Simulation summary

crystal  space group  system  method  volume [Å3/atom]
cubic Cs₂SiH₆  Fm3̄m, cubic  uniaxial [001] strain of +2%  PET-OMAD-S (machine-learned potential)  16.4